First-principles data

Within r²SCAN, the (001) facet of TiNiSi-type LaPdSn (4.0 Å thin film) is found to have a work function of 2.69 eV. Ir4Ni [R-3m] was studied in LDA, where its density of states within about 0.4 eV of the Fermi level equals 1.179 states/eV per atom. A neutral H interstitial in BaAu3Ga2 [P6/mmm] (36-atom cell) was studied in HSE06, where its density of states within about 0.4 eV of the Fermi level equals 0.361 states/eV per atom. Within HSE06, Br substituting for S (4-fold site) in BaCo2S3 [Cmcm] (1 in 12) (remark: doubtful: it includes the strain energy of another functional's geometry) is found to have a substitution energy of -0.97 eV. An In substitutional on Zn in ZnN6 [P1] (substituted fraction x = 1/4) was studied in BLYP+D3, where its net spin moment of the cell equals 1 μB and its largest spin moment on one atom equals 0.444 μB. Nb12Al3Sn [Pmmm] was studied in OFR2, where its density of states within about 0.4 eV of the Fermi level equals 1.182 states/eV per atom. A Pb substitutional on In in TiAuIn2 [P4/mmm] (substituted fraction x = 1/16) was studied in HSE06, where its density of states within about 0.4 eV of the Fermi level equals 0.431 states/eV per atom. Within PET-OMat-S (machine-learned potential), HfZrTaS6 [Cm] (remark: doubtful: it includes the strain energy of another functional's geometry) is found to have an energy of formation of -1.37 eV per atom. Within r²SCAN, a Se substitutional on As (next to 1 Al and 3 Ga) in Ga3Al2As3Sb2 [Cm] (substituted fraction x = 1/9) is found to have a lattice constant a of 13.70 Å, a lattice constant b of 4.206 Å, a lattice constant c of 10.13 Å, a mean distance from the doped site to its 4 nearest neighbours of 2.591 Å and a change in volume per atom of 0.919 %. Within PBEsol, a neutral vacant Al site (site 4 of 4) in InGa2Al4N7 [R3m] (42-atom supercell) (remark: doubtful: the moment doesn't fit the electron count, so bands are partly filled on this k-mesh) is found to have a net spin moment of the cell of 2.125 μB and a largest spin moment on one atom of 0.559 μB. Co4Pt3 [I4/mmm] was studied in PBEsol, where its energy of formation equals -0.04 eV per atom. A Mg substitutional on Bi in SrBi2O6 [P-31m] (substituted fraction x = 1/6) was studied in r²SCAN, where its net spin moment of the cell equals 3 μB and its largest spin moment on one atom equals 0.470 μB. A neutral vacant Ru site in Sc3RuPd2 [P4/mmm] (24-atom supercell) was studied in PBEsol, where its density of states within about 0.4 eV of the Fermi level equals 0.589 states/eV per atom. Within r²SCAN, NiCu6Zn [P4/mmm] is found to have a lattice constant a of 5.085 Å, a lattice constant c of 3.571 Å, a density of 9.087 g/cm³, a mean distance to the nearest neighbour of 2.517 Å and a mean distance from Cu to its 12 nearest neighbours of 2.537 Å. The (11-20) facet of In4NP3 [P3m1] (10.0 Å thin film) was studied in r2SCAN+D3(BJ), where its surface energy equals 0.61 J/m². RhPd4Ni4 [I4/mmm] was studied in HSE06 (remark: doubtful: it includes the strain energy of another functional's geometry), where its energy of formation equals -0.14 eV per atom.